{"formula": "Ti2GeSi3", "sg": "C2", "case": "(100) surface, 6.3 Å film", "xc": "DFT (PBEsol)", "surface formation energy [J m-2]": 1.99}
{"formula": "TiCoCuAl(110)", "sg": "Pmm2, #25", "case": "thickness t = 4.4 Å", "xc": "DFT (PBEsol)", "surface formation energy [J m-2]": 1.72}
{"formula": "TiSnO4(010)", "sg": "Cmmm, #65", "case": "thickness t = 10.1 Å", "xc": "DFT (PBE)", "surface formation energy [J m-2]": 0.72}
{"formula": "CoSn2(101)", "sg": "I4/mcm, #140", "case": "thickness t = 6.1 Å", "xc": "DFT (PBEsol)", "surface formation energy [J m-2]": 0.95}
{"formula": "GaAlPSb(11-20)", "sg": "P3m1, #156", "case": "thickness t = 8.3 Å", "xc": "DFT (PBE)", "surface formation energy [J m-2]": 0.37}
{"formula": "rock salt BaS(001)", "sg": "Fm-3m, #225", "case": "thickness t = 19.3 Å", "xc": "DFT (PBE)", "surface formation energy [J m-2]": 0.31}
{"formula": "SiGe2N4(010)", "sg": "P21/m, #11", "case": "thickness t = 6.0 Å", "xc": "DFT (PBEsol)", "surface formation energy [J m-2]": 2.28}
{"formula": "ordered Zr0.5Ti0.5O2(001)", "sg": "P2/c, #13", "case": "thickness t = 10.2 Å", "xc": "vdW-DF-cx", "remark": "doubtful: it includes the strain energy of another functional's geometry", "surface formation energy [J m-2]": 1.20}
{"formula": "Al2NP(11-20)", "sg": "R3m, #160", "case": "thickness t = 8.6 Å", "xc": "DFT (PBEsol)", "surface formation energy [J m-2]": 0.53}
{"formula": "ordered Mg0.5Zn0.5(100)", "sg": "Pmmn, #59", "case": "thickness t = 7.8 Å", "xc": "DFT (PBE)", "surface formation energy [J m-2]": 0.68}
{"formula": "ordered Hf0.5Zr0.5N(11-20)", "sg": "P-6m2, #187", "case": "thickness t = 6.3 Å", "xc": "SevenNet-l3i5 (machine-learned potential)", "surface formation energy [J m-2]": 1.97}
{"formula": "ordered Hf0.5Ti1.5N(010)", "sg": "Amm2, #38", "case": "thickness t = 3.5 Å", "xc": "PET-OMAD-S (machine-learned potential)", "surface formation energy [J m-2]": 2.15}
{"formula": "tetragonal Mn2As(001)", "sg": "P4/nmm, #129", "case": "thickness t = 19.0 Å", "xc": "DFT (r2SCAN)", "remark": "doubtful: it includes the strain energy of another functional's geometry", "surface formation energy [J m-2]": 0.84}
{"formula": "GeO2(001)", "sg": "P43212, #96", "case": "thickness t = 7.3 Å", "xc": "SevenNet-l3i5 (machine-learned potential)", "surface formation energy [J m-2]": 1.36}
{"formula": "monoclinic GaAlO3", "sg": "C2/m", "case": "(100) surface, 17.5 Å film", "xc": "DFT (PBE)", "remark": "doubtful: it includes the strain energy of another functional's geometry", "surface formation energy [J m-2]": 0.58}
{"formula": "GaAlSb2", "sg": "R3m", "case": "(11-20) surface, 8.8 Å film", "xc": "DFT (PBE)", "surface formation energy [J m-2]": 0.49}
{"formula": "Nb2CSb MAX phase(11-20)", "case": "thickness t = 6.6 Å", "xc": "PET-OMAD-S (machine-learned potential)", "surface formation energy [J m-2]": 2.03}
{"formula": "TiMoAl4", "sg": "P2/m", "case": "(100) surface, 18.3 Å film", "xc": "PET-OMat-S (machine-learned potential)", "surface formation energy [J m-2]": 1.49}
{"formula": "3R-AgInO2(11-20)", "case": "thickness t = 8.2 Å", "xc": "vdW-DF-cx", "remark": "doubtful: it includes the strain energy of another functional's geometry", "surface formation energy [J m-2]": 1.17}
{"formula": "Al2BN3(100)", "sg": "Cmc21, #36", "case": "thickness t = 8.9 Å", "xc": "DFT (PBE)", "surface formation energy [J m-2]": 2.59}
{"formula": "chalcopyrite ZnSiAs2(110)", "case": "thickness t = 5.9 Å", "xc": "DFT (PBE)", "remark": "doubtful: it includes the strain energy of another functional's geometry", "surface formation energy [J m-2]": 0.66}
{"formula": "ordered TiGa0.5Al0.5(110)", "sg": "Pmmm, #47", "case": "thickness t = 9.2 Å", "xc": "DFT (PBE)", "remark": "doubtful: it includes the strain energy of another functional's geometry", "surface formation energy [J m-2]": 1.62}
{"formula": "rock-salt TaC", "sg": "Fm-3m", "case": "(001) surface, 8.9 Å film", "lab value": "TaC (phase not stated): mean surface energy 1.29 J/m² (1373 K)", "xc": "DFT (PBEsol)", "surface formation energy [J m-2]": 1.84}
{"formula": "Ca2Zn2S3Se(11-20)", "sg": "P3m1, #156", "case": "thickness t = 4.2 Å", "xc": "DFT (LDA)", "remark": "doubtful: it includes the strain energy of another functional's geometry", "surface formation energy [J m-2]": 0.32}
{"formula": "α-quartz SiO2(0001)", "sg": "P3221, #154", "case": "thickness t = 9.1 Å", "lab value": "SiO2 (quartz, P3121): mean surface energy 0.78 J/m² (powder)", "xc": "RPBE", "remark": "doubtful: it includes the strain energy of another functional's geometry", "surface formation energy [J m-2]": 2.07}
{"formula": "YScN2(110)", "sg": "P4/mmm, #123", "case": "thickness t = 21.3 Å", "xc": "PW91", "remark": "doubtful: it includes the strain energy of another functional's geometry", "surface formation energy [J m-2]": 0.90}
{"formula": "NiFe(100)", "sg": "P4/nmm, #129", "case": "thickness t = 7.5 Å", "xc": "MACE-MPA-0 (machine-learned potential)", "surface formation energy [J m-2]": 2.60}
{"formula": "PdAuSn8(010)", "sg": "C222, #21", "case": "thickness t = 5.8 Å", "xc": "DFT (r2SCAN)", "remark": "doubtful: it includes the strain energy of another functional's geometry", "surface formation energy [J m-2]": 0.34}
{"formula": "L12 Ni3Pd", "sg": "Pm-3m", "case": "(111) surface, 8.4 Å film", "xc": "WC", "remark": "doubtful: it includes the strain energy of another functional's geometry", "surface formation energy [J m-2]": 2.22}
{"formula": "LuNiZnIn(110)", "sg": "F-43m, #216", "case": "thickness t = 9.1 Å", "xc": "DFT (PBEsol)", "surface formation energy [J m-2]": 1.25}
{"formula": "ordered Ge0.5Si0.5O2(100)", "sg": "Cmmm, #65", "case": "thickness t = 12.3 Å", "xc": "TPSS", "remark": "doubtful: it includes the strain energy of another functional's geometry", "surface formation energy [J m-2]": 1.14}
{"formula": "VPtNi", "sg": "Imm2", "case": "(010) surface, 5.5 Å film", "xc": "MACE-MPA-0 (machine-learned potential)", "surface formation energy [J m-2]": 2.52}